First-principles data

Kr–Te pair (neutral atoms, isolated), lowest electronic state found, the interaction energy over the bare nuclei's repulsion by scalar-relativistic r²SCAN (remark: not checked against measurements) → screening function φ(2.2 Å) 0.000223, screening function φ(2.4 Å) 0.000143, screening function φ(2.6 Å) 0.000117, screening function φ(2.8 Å) 6.54e-05, screening function φ(3 Å) 3.4e-05, screening function φ(3.25 Å) 1.32e-05
gas-phase reaction TiF2Cl2 → TiF2Cl + Cl by a collision-limit estimate on PBE0-D3(BJ) (remark: not checked against measurements) → log10 of an upper bound on the high-pressure rate constant in s⁻¹ at 200 °C -24.8, log10 of an upper bound on the high-pressure rate constant in s⁻¹ at 300 °C -17.5, log10 of an upper bound on the high-pressure rate constant in s⁻¹ at 400 °C -12.4